A F interstitial defect next to a Ga substitutional on Zr (F_i–Ga_Zr) in monoclinic zirconium dioxide (charge -1, spin 1/2, about C1 symmetry, nucleus: Zr with 7 O at 2.09 to 2.29 Å and 1 F at 2.15 Å, 2.22 Å from the atom with the most spin) was studied in r2SCAN on HSE06 geometries (remark: this charge is never the stable one; the isotropic part lacks core polarization; in a test radical the isotropic part was over 25% off the all-electron value), where its anisotropic component (A∥ − A_iso)/2 of the ⁹¹Zr hyperfine tensor equals 0.72 MHz.